Calculated properties

HSE06 gives the (100) surface plane of Cu₃SbTe₄ (space group #121) (12.1 Å thick) (remark: doubtful: it includes the strain energy of another functional's geometry) an E_surf of 0.5 J m-2.

r²SCAN gives the (112̄0) surface plane of MgLaPdAg (space group #160) (7.0 Å thick) an E_surf of 1.0 J m-2.

vdW-DF2 gives the (010) surface plane of TiMo₃ (space group #11) (4.4 Å thick) (remark: doubtful: it includes the strain energy of another functional's geometry) an E_surf of 2.2 J m-2.

r²SCAN predicts that the (001) surface of ZnVO3 (space group P-1) (19.9 Å film) has an E_surf of 0.6 J m-2.

SevenNet-l3i5 (machine-learned potential) gives the (110) surface of Sc5CoGa4 (space group P4/mmm) (9.1 Å film) an E_surf of 0.9 J m-2.

GGA-PBEsol predicts that the (001) surface plane of SrMg₃Cu (space group #11) (13.7 Å thick) has an E_surf of 0.7 J m-2.

HSE06 gives the (010) surface plane of YWB₄ (space group #55) (17.4 Å thick) (remark: doubtful: it includes the strain energy of another functional's geometry) an E_surf of 2.9 J m-2.

HSEsol gives the (100) surface plane of Pd₇CuAs₂ (space group #139) (4.0 Å thick) (remark: doubtful: it includes the strain energy of another functional's geometry) an E_surf of 1.3 J m-2.